First-principles data

Compound  System  Method  Remark  Average Bader charge on surface Ge atoms with 1 added H, after surface modification [e]  Mean length of the intact back bonds to Ge, Si after the modification (surface Ge bonded to 1 H of the added atoms) [Å]
(100) surface of Si₀.₅Ge₀.₅, reconstructed p(2×2) with buckled dimers and initially bare, after adsorbing 6.5 HF per square nanometre  periodic surface cell, 1.23 nm² in area  r2SCAN+rVV10  a rebuilt layer, which a real surface needn't reach; one random arrangement of the alloy  0.31  2.438